| Compound | Symmetry | Case | Method | Remark | Result |
|---|---|---|---|---|---|
| Ti4MoN4 | I4/m | - | PET-MAD-S 1.6 (machine-learned potential) | - | second-order elastic constant C44 128.6 GPa; ν (Hill average) 0.260; polycrystalline longitudinal elastic wave velocity vl 8.483 km s⁻¹; speed of sound (shear waves, polycrystal) 4.829 km s⁻¹; ΘD (elastic) 732.5 K |
| Si2Ti2W | - | film with its surfaces parallel to the (101) planes, thickness: approx. 11 Å, indexing: ordered cell | HSE06 | - | workfunction 4.01 eV |
| Cu2S4SnZn | No. 121 | Ca substitutional on Sn, 1 in every 4 substituted | r2SCAN+rVV10 | - | ΔE_sub -1.67 eV |
| O2Sr | No. 71 | (001) slab, 9.7 Å thick film | r²SCAN | - | surface energy 0.75 J/m2 |
| IrLa3 | No. 62 | - | HSEsol+SOC | - | mean density of states in a window of roughly ±0.4 eV centred on EF 0.930 states/eV per atom |
| F6HgNaRb2 | No. 87 | (100) slab, 6.1 Å thick film | vdW-DF3-opt2 | doubtful: it includes the strain energy of another functional's geometry | surface energy 0.41 J/m2 |
| CN3Nb3Ti | No. 221 | - | r2SCAN+SOC | - | mean density of states in a window of roughly ±0.4 eV centred on EF 0.452 states/eV per atom |
| Ag3Mg3Zn2 | No. 71 | - | GGA-PBEsol | - | K0 75 GPa |
| Al3AsPSb | No. 20 | (110) slab, 11.0 Å thick film | HSEsol | - | computed smallest direct gap 1.055 eV |
| Ba4SrIn6 | P-6m2 | neutral In vacancy (5-fold site), 33-atom cell, from the pure elements | HSE06 | doubtful: it includes the strain energy of another functional's geometry | formation enthalpy 0.99 eV |
| Ag2Cr2S6Sb | No. 12 | (010) slab, 10.7 Å thick film | HISS | - | EA 4.37 eV |
| Pb3Se2Sn2Te3 | No. 12 | - | LDA | doubtful: it includes the strain energy of another functional's geometry | E_form -0.42 eV/atom |